Calculated properties

Cl incorporated on the Te sublattice (ClTe) (site 3 of 4) in Cd3Hg3S2Te4 (Pm, No. 6) (1/8 substitution) was studied in LDA (remark: doubtful: it includes the strain energy of another functional's geometry), where its substitution energy equals -0.52 eV.

Within PET-OMAD-S (machine-learned potential), Ba substituting for Ca (next to 4 As and 6 Pt) in CaPtAs (Pmc21) (1 in 8) is found to have a substitution energy of 0.61 eV.

Sc incorporated on the Sr sublattice (ScSr) (13-fold site) in ordered Ba2.5Sr2.5Mg (C2/m, No. 12) (1/15 substitution) was studied in HSE06, where its substitution energy equals 1.30 eV.

Pd substituting for Rh in MgZrRh (Pnma) (1 in 8) was studied in r2SCAN+rVV10, where its substitution energy equals 0.20 eV.

Within PBEsol, Mn incorporated on the Ti sublattice (Mn_Ti) in Ti2VAu (P42/mmc, No. 131) (1/16 substitution) is found to have a substitution energy of 0.60 eV.

In incorporated on the Zn sublattice (InZn) (site 2 of 2) in ScZn2BiO6 (R3, No. 146) (1/8 substitution) was studied in r2SCAN+D3(BJ) (remark: doubtful: it includes the strain energy of another functional's geometry), where its substitution energy equals -0.16 eV.

Within PET-OMat-S (machine-learned potential), Au incorporated on the Cu sublattice (AuCu) (site 2 of 2) in Ag5Cu3 (Pmm2, No. 25) (1/12 substitution) is found to have a substitution energy of -0.21 eV.

Ga incorporated on the Zn sublattice (GaZn) in Ir3Zn (I4/mmm, No. 139) (1/8 substitution) was studied in PBEsol, where its substitution energy equals -0.42 eV.

Within r2SCAN+rVV10, Sn incorporated on the Al sublattice (SnAl) (site 2 of 2) in ordered Ga0.4Al0.6N (Imm2, No. 44) (1/15 substitution) is found to have a substitution energy of 5.64 eV.

Hf incorporated on the Al sublattice (HfAl) in B2 RuAl (1/16 substitution) was studied in MACE-MPA-0 (machine-learned potential), where its substitution energy equals -0.25 eV.

Ag incorporated on the vanadium sublattice (Ag_V) in L12 VPd3 (1/8 substitution) was studied in PET-OMat-S (machine-learned potential), where its substitution energy equals 0.25 eV.

Zn incorporated on the Ni sublattice (ZnNi) in L10 NiPt (P4/mmm, No. 123) (1/16 substitution) was studied in r2SCAN+rVV10 (remark: doubtful: it includes the strain energy of another functional's geometry), where its substitution energy equals -0.87 eV.

Pt incorporated on the Rh sublattice (PtRh) (site 2 of 3) in Sr2Rh4InAs3 (C222, No. 21) (1/12 substitution) was studied in PBEsol, where its substitution energy equals 0.32 eV.

Ba incorporated on the Cs sublattice (BaCs) in CsGdS2 (R-3m, No. 166) (1/7 substitution) was studied in optPBE-vdW (remark: doubtful: it includes the strain energy of another functional's geometry), where its substitution energy equals -0.25 eV.

Au incorporated on the Mo sublattice (AuMo) in MoP (P3m1, No. 156) (1/18 substitution) was studied in PET-MAD-S 1.6 (machine-learned potential), where its substitution energy equals 3.29 eV.

Cr incorporated on the In sublattice (CrIn) in corundum-type In2S3 (1/12 substitution) was studied in HSE06 (remark: doubtful: it includes the strain energy of another functional's geometry), where its substitution energy equals -0.62 eV.

Within r2SCAN, Hf incorporated on the Ta sublattice (HfTa) (site 2 of 2) in ordered Zr0.5Ti0.5TaSi4 (Pmm2, No. 25) (1/8 substitution) is found to have a substitution energy of -0.86 eV.

Sn incorporated on the Ga sublattice (SnGa) in CaPtPdGa2 (I-4m2, No. 119) (1/10 substitution) was studied in r2SCAN, where its substitution energy equals 0.50 eV.

Br incorporated on the Te sublattice (BrTe) in Pt2Bi3Te (P-3, No. 147) (1/6 substitution) was studied in r2SCAN, where its substitution energy equals 0.62 eV.

Within PBEsol, Ti incorporated on the vanadium sublattice (Ti_V) (site 2 of 3) in V5Al (C2/m, No. 12) (1/20 substitution) is found to have a substitution energy of 0.07 eV.

In incorporated on the vanadium sublattice (In_V) in A15 V3Sn (Pm-3n, No. 223) (1/24 substitution) was studied in PBEsol, where its substitution energy equals 0.84 eV.

Mo incorporated on the W sublattice (MoW) in Ta2W (C2/m, No. 12) (1/12 substitution) was studied in WC (remark: doubtful: it includes the strain energy of another functional's geometry), where its substitution energy equals -0.15 eV.

Within SOGGA11, Ca incorporated on the Yb sublattice (CaYb) (9-fold site) in Yb5Ag3 (Fmmm, No. 69) (1/20 substitution) (remark: doubtful: it includes the strain energy of another functional's geometry) is found to have a substitution energy of 0.03 eV.

S incorporated on the N sublattice (SN) (site 2 of 2) in Al8C3N4 (R-3m, No. 166) (1/12 substitution) was studied in PBEsol, where its substitution energy equals 2.27 eV.